HSE06 gives the Co-Pt-Ag-Cu compound CoPtAgCu (Pmm2, No. 25) an enthalpy of formation of -0.1 eV atom⁻¹.